formula & case & theory & combined IAO charge of all outer-sphere H2O molecules [e] \\
\hline
[InCl2(H2O)4]⁺ in aqueous solution & octahedrally coordinated, singlet spin state & ωB97M-V/SMD//B3LYP-D4 with 12 explicit outer waters & 0.58 \\
[Au(C3H4N2)(OH)(H2O)2]²⁺ in aqueous solution & square planar, singlet, ligand bound by 1 ring N, protonated at ring N; ligand, in any protonation state: imidazole & ωB97M-V/SMD//B3LYP-D4 with 12 explicit outer waters & 0.58 \\